Ta_{V} (10-fold site) in NiV [Pnma, #62] (1 in every 16 substituted) was studied in OFR2 (remark: doubtful: it includes the strain energy of another functional's geometry), where its ΔE_sub equals -0.01 eV.
Zn_{Hf} in CdI2-type hafnium(IV) sulfide (1 in every 9 substituted) was studied in rVV10 (remark: doubtful: the moment doesn't fit the electron count, so bands are partly filled on this k-mesh), where its net μ_spin per cell equals 0.889 μB and its largest local magnetic moment (spin contribution) equals 0.106 μB.
The (010) surface of Cd4ZnS3Se2 [Cm] (8.2 Å film) was studied in GGA-PBEsol, where its valence band maximum below the vacuum level equals 5.88 eV.
Ti5ZnSb2 [I4/mcm] was studied in DFT-LDA, where its calculated band gap equals 0.00 eV.